Crystal; Symmetry; System; Functional; Remark; Result
PbSnCl4; -; sheet; PW91; -; calculated smallest direct gap 2.928 eV
Co3Ir; P4/mmm; -; DFT (LDA); doubtful: it includes the strain energy of another functional's geometry; formation energy 0.1 eV atom⁻¹
AgYS2; R-3m; -; DFT-r2SCAN; -; calculated smallest direct gap 2.452 eV
Ni9Sn2Sb; I4/mmm; uniaxial [100] strain of -1.5%; DFT (LDA); doubtful: the average over energy may be far from the value at the Fermi level itself, and can even change the other way; DOS near EF (about ±0.4 eV) 0.895 states/eV per atom